formula & symmetry & case & method & remark & result \\
\hline
abstraction SiHCl₃(g) + O(g) → SiCl₃(g) + OH(g) & - & - & CCSD(T)//ωB97X-D3(BJ) & - & enthalpy change of the reaction at 298 K -36.2 kJ mol⁻¹ \\
amorphous InGaZnO4 & - & O atom (bonded to 1 In, 2 Ga and 1 Zn; 3.61 Å from the defect) at interstitial H (charge -1; as H on metal; nearest metals Zn at 1.7 Å, Ga at 1.7 Å, Ga at 3.1 Å, In at 3.4 Å and In at 3.4 Å) & r2SCAN & not checked against measurements; a learned potential made the glass; usually not the lowest form at this charge; includes a lasting rearrangement of the glass; without the cell's charged background, about 0.2 eV higher per unit of positive charge; with the core hole its sign may differ & initial-state contribution to the O 1s binding energy shift from the average over O atoms in the defect-free film 0.52 eV; O 1s binding energy shift in the initial-state approximation, relative to the same atom without the defect -0.48 eV \\
a-InGaZnO (In:Ga:Zn = 1:1:2) & - & Zn atom (bonded to 5 O; to 4 O without the defect; 2.51 Å from the defect) at interstitial H (charge +1; as a hydroxyl; nearest metals In at 2.5 Å, Zn at 2.5 Å, Zn at 2.5 Å, Ga at 2.9 Å and In at 3.2 Å) & r2SCAN & not checked against measurements; a learned potential made the glass; without the cell's charged background, about 0.2 eV higher per unit of positive charge; with the core hole its sign may differ & initial-state contribution to the Zn 1s binding energy shift from the average over Zn atoms in the defect-free film 0.35 eV; Zn 1s binding energy shift in the initial-state approximation, relative to the same atom without the defect 0.39 eV \\
hydroxylated monoclinic HfO2(-111), with 2.3 terminal OH and 2.3 bridging OH per nm² & - & surface Hf atom (bonded to 6 O, and to Cl of the adsorbate; 1.6 Å below the adsorbate-free surface's top heavy atom; one of 2 alike) beside reacted SOCl2 (split into ClOS (on Hf and O) and Cl (on Hf)), coverage 0.76 per nm² & PBEsol ΔSCF on r2SCAN+rVV10 geometries & its lab check passed, but had no case like this; other products may be lower; less sure for a transition metal in a compound & Hf 4f7/2 chemical shift referenced to the substrate's own Hf 4f7/2 line 0.18 eV \\
W2C & P-31m & Ti migration by the vacancy mechanism, on W's site, paired with a vacancy of W & HSE06 on r2SCAN geometries & not checked against measurements; a hybrid on so coarse a k-mesh is unreliable in a metal; activation energies built on it missed their lab check & migration energy along [001] 3.22 eV \\
SiCl₂F adsorbed at the (011) face of IrSi with Si termination (axis convention b < a < c) & - & - & rev-vdW-DF2 & this method missed its lab check; some starts fell apart, so it may be short-lived & formation energy relative to HF(g), SiH₄(g), HCl(g) and H₂(g) -4.34 eV \\
HfZrO4 & P-1 & interstitial Li, an ordered alloy & HSE06 & a lower state may be missing; the carriers may be the host's own; this method missed its lab check on levels & zero-phonon line for hole capture in charge state 0 5.17 eV; relaxation energy for hole capture in charge state 0 0.91 eV; PL peak position for radiative hole capture by the 0 charge state 4.26 eV; free-to-bound emission linewidth at 300 K (hole capture in charge state 0) 0.62 eV \\
polar orthorhombic (Pca2_1) Hf₀.₅Zr₀.₅O₂, La on 6.25% of cation sites, Ce on 3.12% of cation sites, compensating O vacancies on 1.56% of O sites & - & fully relaxed, one Zr₁₅Hf₁₄La₂CeO₆₃ special quasirandom structure (SQS), single-domain, x_1 along the long axis and x_3 along P, with P referenced to fluorite & r2SCAN & not checked against measurements & piezoelectric coefficient d33 -2.1 pm/V; piezoelectric coefficient d31 -3.1 pm/V; piezoelectric coefficient d32 -2.4 pm/V; piezoelectric coefficient d15 -3.9 pm/V; piezoelectric coefficient d24 7.8 pm/V; d33,f (clamped film, along c) -3.85 pm/V \\
OH-terminated amorphous SiO₂ (4.1 OH nm⁻²) & - & reaction O-H* + HfCl4 → O-HfCl3* + HCl at a full inhibitor layer of (3-aminopropyl)triethoxysilane (bound by APTES + H* → SiC7H18NO2* + C2H6O; 1.4 per nm²), 1.45 nm² surface unit cell, gas-phase pressure of 10 Pa & transition-state theory on ωB97M-V//r2SCAN+rVV10 & not checked against measurements; from a constrained structure, not a true saddle; one patch of a glass that a learned potential made; the products lie above the transition state; the slab has a lower form; with estimated vibrations & common logarithm of the net per-site reaction rate in s⁻¹ at 150 °C, competition from other reactions ignored 4.2; common logarithm of the net per-site reaction rate in s⁻¹ at 250 °C, competition from other reactions ignored 4.1; common logarithm of the net per-site reaction rate in s⁻¹ at 350 °C, competition from other reactions ignored 4.1 \\
amorphous In-Ga-Zn oxide (In:Ga:Zn = 1:3:2) & - & Ga atom (bonded to 5 O; to 4 O without the defect; 2.36 Å from the defect) at interstitial H (charge -1; as a hydroxyl; nearest metals Ga at 2.4 Å, Zn at 2.6 Å, In at 3.0 Å, Ga at 3.1 Å and Zn at 3.3 Å) & LAK on r2SCAN geometries & such values missed their lab check; a learned potential made the glass; metals trap two of the electrons, and in HSE06 such forms are almost never as stable as charge +1; includes a lasting rearrangement of the glass & C_Q(⁷¹Ga) 15.2 MHz \\
Ta–N bond breaking by HF(aq) aided by H₃O⁺(aq) at an oxidized tantalum nitride surface (cluster model: TaO(OH)₂-NHTaO(OH)₂) & - & route starting with metal binding of the new group, in 1 M pre-associated etchant with 3 extra explicit solvent waters & ωB97M-V/SMD//B3LYP-D4 & this method missed its lab check; the metal has fewer neighbors than in many solids, so may react far more easily than its film; the metal may hold too few waters; ωB97M-V's barriers on metals are below measured ones; forms with a further bridge, which can be much lower, were left out & gas-phase electronic energy component of the Gibbs free energy of activation at 25 °C 67.3 kJ mol⁻¹; ΔΔG‡_solv (continuum model, 25 °C) -7.8 kJ mol⁻¹; zero-point energy contribution to the Gibbs free energy of activation at 25 °C -4.6 kJ mol⁻¹; thermal enthalpy part of the Gibbs energy barrier at 25 °C -0.8 kJ mol⁻¹; −TΔS‡ at 25 °C 0.4 kJ mol⁻¹ \\
hydroxylated hexagonal La₂O₃(0001) surface at a coverage of 10.0 OH nm⁻² & - & surface O atom (bonded to H and 3 La; 0.3 Å below the surface's top heavy atom; one of 10 alike) & r2SCAN ΔSCF on r2SCAN+rVV10 geometries & its lab check passed, but had no case like this; one of several forms of this termination; the surface is metastable, as it has a lower form; a little less sure, as it converged slowly & oxygen 1s ionisation energy referred to the vacuum level and calibrated against one measured line 534.66 eV \\